DFT results

The (110) surface of Pd4AgO8 in C2/m (15.6 Å film) was studied in r²SCAN, where its mean distance to the nearest neighbour equals 1.997 Å, its distance between the film's outermost nuclei equals 14.94 Å and its shortest distance between two atoms equals 1.902 Å.
A sheet of MnTa2S6 in C2/m (2 layers) was studied in rVV10, where its mean distance to the nearest neighbour equals 2.397 Å, its height between the outermost atoms equals 9.081 Å and its mean spacing of the layers equals 6.002 Å.
The (001) surface of Au2Ag3 in Immm (14.3 Å film) was studied in r²SCAN, where its mean distance to the nearest neighbour equals 2.853 Å, its distance between the film's outermost nuclei equals 12.88 Å and its shortest distance between two atoms equals 2.824 Å.
A (10-10) film of VMoSi (about 12 Å thick (on the ordered crystal's own axes), with Nb for the outermost V) was studied in PBEsol, where its mean distance to the nearest neighbour equals 2.463 Å, its height between the outermost atoms equals 9.895 Å and its distance from a replaced site to the nearest atom of the rest of the film equals 2.495 Å.
Within PBEsol, a SnHgSr(11-20) slab in P63mc (7.4 Å film) is found to have a mean distance to the nearest neighbour of 3.061 Å, a distance between the film's outermost nuclei of 5.397 Å and a shortest distance between two atoms of 2.907 Å.
Within r²SCAN, an AlGa2Pd2(10-10) slab in P-3m1 (11.0 Å film) is found to have a mean distance to the nearest neighbour of 2.510 Å, a distance between the film's outermost nuclei of 9.715 Å and a shortest distance between two atoms of 2.459 Å.
Within HSE06, a Cd3STe2(11-20) slab in P3m1 (8.9 Å film) is found to have a mean distance to the nearest neighbour of 2.643 Å, a distance between the film's outermost nuclei of 7.523 Å and a shortest distance between two atoms of 2.475 Å.
a Ga3ZnLa(001) slab in P21/m (17.1 Å film) was studied in PBEsol, where its mean distance to the nearest neighbour equals 2.628 Å, its distance between the film's outermost nuclei equals 15.57 Å and its shortest distance between two atoms equals 2.432 Å.
The (110) surface of Cs2KRhF6 in Fm-3m (12.7 Å film) was studied in HSE06, where its mean distance to the nearest neighbour equals 2.241 Å, its distance between the film's outermost nuclei equals 12.05 Å and its shortest distance between two atoms equals 1.950 Å.
Within PBEsol, a (010) surface slab of AlGa2Mg3 (about 7 Å thick ({001} on the underlying tetragonal axes), with In for the outermost Mg) is found to have a mean distance to the nearest neighbour of 2.820 Å, a height between the outermost atoms of 4.987 Å and a distance from a replaced site to the nearest atom of the rest of the film of 2.823 Å.
an AlCu3Ni(11-20) slab in R3m (9.1 Å film) was studied in PBEsol, where its mean distance to the nearest neighbour equals 2.435 Å, its distance between the film's outermost nuclei equals 8.438 Å and its shortest distance between two atoms equals 2.322 Å.
Within PBEsol, the (010) surface of Sr4Cu2Al3 in C2/m (6.0 Å film) is found to have a mean distance to the nearest neighbour of 2.699 Å, a distance between the film's outermost nuclei of 4.718 Å and a shortest distance between two atoms of 2.425 Å.